Computed values

- lanthanum titanium niobium germanide (La2TiNbGe2) (P-4m2, No. 115): DFT (PBEsol) formation energy -0.6 eV/atom
- MAX-phase Zr2GaC: DFT (PBEsol) resistivity at 300 K 25 μΩ cm
- ordered Mg0.5Hg0.25Zn0.25Te (Pmm2, No. 25), (100) in-plane biaxial strain of -0.8%: r2SCAN+D3(BJ) volume 32 Å³/atom
- intermetallic HfTi2Fe3Al6 (Imm2, No. 44): r2SCAN meta-GGA highest zone-centre vibration of the computed cell 428.2 cm⁻¹
- Sr2NH (P-3m1): r2SCAN meta-GGA computed band gap 2.0 eV
- TiTa3C2P2 (P3m1, No. 156): DFT (PBEsol) resistivity at 300 K 14 μΩ cm
- intermetallic CoMn3Ni4 (P4/mmm, No. 123), [110] axis strained uniaxially by +1.6%: DFT (PBEsol) (remark: not the ground state) lowest optical phonon at the zone centre (negative if imaginary) 92.31 cm⁻¹
- lanthanum rhodium selenide (La2RhSe) (R-3m, No. 166): DFT (PBEsol) volume 27 Å³/atom